Calculated properties

Q: What does HSE06 give for F on C's site next to vanadium (V, which isn't a vacancy) on Si's site in 4H-SiC (space group P63mc) (in its lowest form at each charge) (remark: not checked against measurements)?
A: The change in formation energy at a hydrostatic volume change of -1.5% (charge -1, Fermi level at the valence band top) is 211 meV, the change in formation energy at a hydrostatic volume change of +1.5% (charge -1, Fermi level at the valence band top) is -215 meV, the change in formation energy at -2% biaxial strain in the (001) plane (charge -1, Fermi level at the valence band top) is -102 meV, the change in formation energy at +2% biaxial strain in the (001) plane (charge -1, Fermi level at the valence band top) is -215 meV, the change in formation energy at -1% strain under uniaxial stress along [100] in the most favourable orientation (charge -1, Fermi level at the valence band top) is -83 meV and the change in formation energy at +1% strain under uniaxial stress along [100] in the most favourable orientation (charge -1, Fermi level at the valence band top) is -94 meV.

Task: estimate the r2SCAN result for the lanthanum–nitrogen complex (La_{Zr}–N_{O}) in HZO (HfZrO4) (space group Pc) (atomically ordered alloy, global-minimum geometry for each charge state q) (remark: the supercell may bias an open shell's anisotropy; not checked against measurements).
Answer: lowest principal value of the elastic dipole (positive if it expands the crystal) (charge +1, Fermi level at the valence band top) 17.3 eV, middle principal value of the elastic dipole (positive if it expands the crystal) (charge +1, Fermi level at the valence band top) 21.6 eV and highest principal value of the elastic dipole (positive if it expands the crystal) (charge +1, Fermi level at the valence band top) 29.7 eV

Q: What does ωB97X-D3(BJ) give for the oxidative addition IrCl3(g) + SiH2Cl2(g) → Ir(SiH2Cl)Cl4(g)?
A: The Hirshfeld charge on the Ir in the first reactant is 0.28 e, the Si-Cl distance (reacting bond in the second reactant) is 2.04 Å, the Si-Cl Mayer bond order (reacting bond in the second reactant) is 1.18 and the Hirshfeld charge on the Si in the second reactant is 0.35 e.

Q: What does r2SCAN give for the vacancy–hydrogen complex (V_{N}–H_{i}) in β-silicon nitride (nitrogen site having 3 silicon neighbours, mean distance 1.73 Å, excess of spin-up over spin-down worth 0 μB at charge +2 and 1 μB at charge +1) (remark: one charge is never the lowest (negative U))?
A: The mass-weighted displacement ΔQ between the charge states (+2/+1) is 3.45 amu^½ Å and the largest displacement of an atom between the charge states (+2/+1) is 0.55 Å.

Q: What does r2SCAN+rVV10 on rescaled PBEsol geometries give for the C adatom on the (111) surface of rhodium (Rh) (space group Fm-3m) (C adsorbed at the close-packed B step (triangular microfacet) of unreconstructed stepped (332) with 12.3 Å wide terraces, coordinated to 1 edge, 1 terrace and 2 step-base Rh, one adsorbate every 8.0 Å along the step) (remark: not checked against measurements; run without spin, though the metal is nearly magnetic)?
A: The energy relative to its best terrace site is -0.30 eV.

Task: estimate the r2SCAN on HSE06 geometries result for Ga on Zr's site next to Ga on Zr's site in monoclinic ZrO2 (space group P21/c) (charge -1, spin 1/2, about C1 symmetry, nucleus: O with 1 Ga at 1.98 Å and 1 Zr at 2.20 Å, with the most spin) (remark: this charge is never the stable one; in a test radical the isotropic part was over 25% off the all-electron value).
Answer: isotropic ¹⁷O hyperfine coupling a -94.5 MHz and axial ¹⁷O hyperfine coupling b (A∥ = a + 2b) -114 MHz

Q: What does optB86b-vdW on r2SCAN geometries give for cadmium substituting for titanium (Cd_{Ti}) in titanium trialuminide (TiAl3) (space group I4/mmm) (rich limits from the elemental reference phases or the onset of spontaneous vacancy formation, neglecting secondary compound phases) (remark: not checked against measurements)?
A: The solution energy (Ti-rich, Cd from bulk Cd) is 2.69 eV and the solution energy (Al-rich, Cd from bulk Cd) is 1.08 eV.

Task: estimate the r2SCAN with HSE06 band edges result for Bi on Al's site in GaAl7N8 (space group Cm) (an ordered alloy, on the 4b site with 4 N neighbours at a mean 1.89 Å, with the pure elements as reservoirs) (remark: not checked against measurements).
Answer: formation energy with Fermi level in mid gap 7.70 eV and most stable charge with Fermi level in mid gap 0.00 e